Calculated properties

DFT-HSE06 gives tetragonal Si2BP (I-42d, #122) a calculated least direct gap of 0.95 eV.

DFT-HSE06 gives W3O5 (Pnnm) a calculated least direct gap of 0.83 eV and a density of 10.56 g/cm³.

r2SCAN+rVV10 gives tetragonal Be2ZnS3 (I-4m2, #119) a calculated least direct gap of 2.66 eV.

r2SCAN+rVV10 predicts that monoclinic RuCrO5 (P2_1, #4) has a calculated least direct gap of 0.12 eV.